monoclinic Al3 Ga1 Ge2 O10 in No. 8 by HSE06 (remark: doubtful: it includes the strain energy of another functional's geometry) → ΔH$_{mix}$ relative to Ga$_2$GeO$_5$ (Cmcm) and Al$_2$GeO$_5$ (Cmcm) 5.474 meV atom⁻¹